Computed values

[RPBE on r2SCAN+rVV10 geometries] clean (0001) surface of ruthenium: work function = 4.87 eV